| Compound | Space group | Theory | Remark | Result |
|---|---|---|---|---|
| Pt-Al compound PtAl2 | Fm-3m | r²SCAN | not checked against measurements | bulk ballistic conductance per area at 300 K (along [110]) 0.890 ×10¹⁵ S/m² |
| Sc-Al compound ScAl | Pm-3m | RPBE on rescaled r2SCAN geometries | not checked against measurements | bulk ballistic conductance per area at 300 K (along [010]) 0.379 ×10¹⁵ S/m² |